{"formula": "LaHfAs", "sg": "P4/nmm", "xc": "PBEsol", "room-temperature resistivity [uOhm cm]": 34.7}
{"formula": "ScPd2Zn", "sg": "P4/mmm, No. 123", "xc": "PBEsol", "room-temperature resistivity [uOhm cm]": 16.6}
{"formula": "Y2RuMg", "sg": "P4/mmm, No. 123", "xc": "PBEsol", "room-temperature resistivity [uOhm cm]": 25.2}
{"formula": "Mo2WB2", "sg": "P4/mbm, No. 127", "xc": "r2SCAN", "room-temperature resistivity [uOhm cm]": 22.6}